rev-vdW-DF2 gives Ni in place of one Si atom 0.5 Å below the Si/Ti-terminated C54-TiSi2(131) surface (axes a < b < c, Ni relaxes off the site) (remark: metastable, as a structure with a displaced host atom lies lower) a vertical position of Ni above the clean surface's outermost atoms of -0.53 angstrom, a displacement Δr of Ni from its nominal lattice site of 1.29 angstrom, a Ni–Si NN distance of 2.20 angstrom, a Ni–Ti NN distance of 2.55 angstrom, a QTAIM charge of Ni of -0.87 e and a maximum displacement of the host atoms of 0.39 angstrom.
rev-vdW-DF2 predicts that a single nickel solute atom on a substitutional site 2.5 Å below the (111) surface of molybdenum has a vertical position of Ni above the clean surface's outermost atoms of -2.58 angstrom, a displacement Δr of Ni from its nominal lattice site of 0.13 angstrom, a Ni–Mo NN distance of 2.56 angstrom, a QTAIM charge of Ni of -0.39 e and a maximum displacement of the host atoms of 0.05 angstrom.